r2SCAN on HSE06 geometries run on ZB gallium arsenide, Ga_As-Ga_As, charge +1, spin 1/2, about Cs symmetry, nucleus: As with 4 Ga at 2.45 to 2.47 Å, 3.39 Å from the atom with the most spin, mean of 2 alike (remark: the ground state is unsure; the isotropic part lacks core polarization; in a test radical the isotropic part was over 25% off the all-electron value) finished: isotropic ⁷⁵As hyperfine coupling a = 54.6 MHz, axial ⁷⁵As hyperfine coupling b (A∥ = a + 2b) = 22.3 MHz